First-principles data

Within r2SCAN, Cl substituting for Si at the Σ9 (221)[1-10] symmetric tilt grain boundary in fluorite CoSi2 (1.27 nm² per solute atom) (remark: not checked against measurements) is found to have a segregation energy from a substitutional site in bulk CoSi2 (negative if bound) (most stable site) of -1.11 eV.